Calculated properties

Crystal	Case	Functional	Remark	Result
a-Si3N4 with 4.3 NH2/nm² and 4.3 NH/nm²	reaction N-H* + HfCl4 → N-HfCl3* + HCl at a full inhibitor layer of pivalic acid (bound by tBuCOOH + NH2* → C5H9O2* + NH3; 3.4 per nm²), in-plane cell area 1.16 nm², pressure of the gas 10 Pa	transition-state theory on optB88-vdW//r2SCAN+rVV10	not checked against measurements; from a constrained structure, not a true saddle; its edge-sharing tetrahedra may be unusually reactive; one patch of a glass that a learned potential made; the final products' energy is unknown; the slab has a lower form; with estimated vibrations	log10 of the net rate per site in s⁻¹, ignoring competing reactions (150 °C) -40.7; log10 of the net rate per site in s⁻¹, ignoring competing reactions (250 °C) -33.3; log10 of the net rate per site in s⁻¹, ignoring competing reactions (350 °C) -28.2
clean tungsten (110) surface	reaction PhPO3H2 → C6H6O3P* + H* (by O-H scission; PhPO3H2 = phenylphosphonic acid), in-plane cell area 1.13 nm², pressure of the gas 10 Pa	transition-state theory on optB88-vdW//r2SCAN+rVV10	r2SCAN+rVV10 missed its lab check on sticking probabilities	log10 of the net rate per site in s⁻¹, ignoring competing reactions (150 °C) 4.3; log10 of the net rate per site in s⁻¹, ignoring competing reactions (250 °C) 4.3; log10 of the net rate per site in s⁻¹, ignoring competing reactions (350 °C) 4.2; log10 of the net rate per site in s⁻¹, ignoring competing reactions (450 °C) 4.2
amorphous Al2O3 with 7.2 OH per nm²	reaction O-H* + MoCl5 → O-MoCl4* + HCl at a full inhibitor layer of trichloro(propyl)silane (bound by Si(nPr)Cl3 + H* → SiC3H7Cl2* + HCl; 2.7 per nm²), 1.11 nm² cell, gas at 10 Pa	transition-state theory on rev-vdW-DF2//r2SCAN+rVV10	not checked against measurements; one patch of a glass that a learned potential made; the slab has a lower form; with estimated vibrations	log10 of the net rate per site in s⁻¹, ignoring competing reactions (250 °C) -7.5; log10 of the net rate per site in s⁻¹, ignoring competing reactions (400 °C) -6.1; log10 of the net rate per site in s⁻¹, ignoring competing reactions (550 °C) -5.1
amorphous TiO2 surface with an OH density of 4.1 nm⁻²	reaction O-H* + MoCl5 → O-MoCl4* + HCl at a full inhibitor layer of trimethoxy(propyl)silane (bound by Si(nPr)(OMe)3 + H* → SiC5H13O2* + CH4O; 2.0 per nm²), in-plane cell area 1.46 nm², pressure of the gas 10 Pa	transition-state theory on r2SCAN+rVV10	not checked against measurements; from a constrained structure, not a true saddle; one patch of a glass that a learned potential made; the separated products may be too high; with estimated vibrations	log10 of the net rate per site in s⁻¹, ignoring competing reactions (250 °C) -3.3; log10 of the net rate per site in s⁻¹, ignoring competing reactions (400 °C) -2.9; log10 of the net rate per site in s⁻¹, ignoring competing reactions (550 °C) -2.6
pristine (100) surface of TiN	reaction HBpin → B(pin)* + H* (HBpin = pinacolborane), in-plane cell area 1.16 nm², pressure of the gas 10 Pa	transition-state theory on r2SCAN+rVV10	this method missed its lab check on sticking probabilities; the product can fall back, so it assumes a further step that takes 1 s; with estimated vibrations	log10 of the net rate per site in s⁻¹, ignoring competing reactions (150 °C) -9.0; log10 of the net rate per site in s⁻¹, ignoring competing reactions (250 °C) -7.0; log10 of the net rate per site in s⁻¹, ignoring competing reactions (350 °C) -6.1; log10 of the net rate per site in s⁻¹, ignoring competing reactions (450 °C) -6.9
clean ruthenium (0001) surface	reaction [C2H3O2]* + MoCl5 → Cl* + [C2H3O2]MoCl4* at a full inhibitor layer of acetic acid (bound by AcOH → C2H3O2* + ½ H2; 7.6 per nm²), less one molecule per cell,, in-plane cell area 1.57 nm², pressure of the gas 10 Pa	transition-state theory on r2SCAN+rVV10	not checked against measurements; from a constrained structure, not a true saddle; the adsorbed precursor is ionized, so this holds only at about one per cell; the product can fall back, so it assumes a further step that takes 1 s; the top may be a constrained point on the way into the layer; with estimated vibrations	log10 of the net rate per site in s⁻¹, ignoring competing reactions (250 °C) 4.1; log10 of the net rate per site in s⁻¹, ignoring competing reactions (400 °C) 3.5; log10 of the net rate per site in s⁻¹, ignoring competing reactions (550 °C) 0.7
m-ZrO2(-111) hydroxylated with 4.5 bridging OH nm⁻²	reaction [C5H13O2Si]* + HfCl4 → Cl* + [C5H13O2Si]HfCl3* at a full inhibitor layer of trimethoxy(propyl)silane (bound by Si(nPr)(OMe)3 + H* → SiC5H13O2* + CH4O; 2.3 per nm²), less one molecule per cell,, in-plane cell area 1.33 nm², pressure of the gas 10 Pa	transition-state theory on r2SCAN+rVV10	not checked against measurements; other bonds change too; the product can fall back, so it assumes a further step that takes 1 s; with estimated vibrations	log10 of the net rate per site in s⁻¹, ignoring competing reactions (150 °C) -25.8; log10 of the net rate per site in s⁻¹, ignoring competing reactions (250 °C) -19.3; log10 of the net rate per site in s⁻¹, ignoring competing reactions (350 °C) -16.1
clean molybdenum (110) surface	reaction [C5H13O2Si]* + Hf(NMe2)4 → NMe2* + [C5H13O2Si]Hf(NMe2)3* (Hf(NMe2)4 = tetrakis(dimethylamido)hafnium) at a full inhibitor layer of trimethoxy(propyl)silane (bound by Si(nPr)(OMe)3 → SiC5H13O2* + CH2O* + ½ H2; 2.0 per nm²), in-plane cell area 1.54 nm², pressure of the gas 10 Pa	transition-state theory on optB88-vdW//r2SCAN+rVV10	not checked against measurements; a product has no bond to the surface, and might desorb; an unconfirmed saddle; other bonds change too; with estimated vibrations	log10 of the net rate per site in s⁻¹, ignoring competing reactions (150 °C) -23.8; log10 of the net rate per site in s⁻¹, ignoring competing reactions (250 °C) -20.5; log10 of the net rate per site in s⁻¹, ignoring competing reactions (350 °C) -18.3